bare Ru(0001) surface, C atom (in C14H17Ru; bonded to 3 C and Ru; C-C 1.44 to 1.50 Å, C-Ru 2.18 Å) of the adsorbed product of the step Ru(EtCp)2 → C14H17Ru* + H* (Ru(EtCp)2 dissociates at a C-H bond of an ethyl's CH3), 0.99 nm⁻² coverage by PBEsol ΔSCF on r²SCAN+rVV10 geometries (remark: not checked against measurements; the product may have lower forms) -> core-level C 1s binding-energy shift (relative to C bonded to 3 C and Ru in gaseous Ru(EtCp)2, after adding the adsorbate-free surface's work function) 0.45 eV
monoclinic HfO2 (P21/c), Se on O's site, on the O site with 4 Hf neighbours at a mean 2.20 Å, net spin 1 μB at charge +5 and 0 μB at charge +4 by r²SCAN (remark: it has rearranged away from the named sites; one charge is never the lowest (negative U); an unsure charge correction; one charge would lose its carrier to a band) -> mass-weighted displacement ΔQ between the charge states (+5/+4) 2.26 amu^½ Å, largest displacement of an atom between the charge states (+5/+4) 0.10 Å
amorphous In-Ga-Zn oxide (In:Ga:Zn = 4:1:1), Zn atom (bonded to 4 O; 2.34 Å from the defect) at interstitial H (charge -1; as H on metal; nearest metals Zn at 1.7 Å, Ga at 1.7 Å, Zn at 2.3 Å, Zn at 2.7 Å and Ga at 3.1 Å) by HSE06 on r²SCAN geometries (remark: such values missed their lab check; a learned potential made the glass; usually not the lowest form at this charge) -> quadrupole coupling C_Q of ⁶⁷Zn 21.0 MHz
a shorted capacitor of wurtzite AlN (0001) between Co(0001) electrodes, 8 cation planes thick, hcp Co strained to fit the film, abrupt single-domain model by PBEsol on r²SCAN+rVV10 geometries (remark: not checked against measurements; an electrode reconstructed) -> out-of-plane electric field in the film (negative if it opposes the polarization) 0.5 MV/cm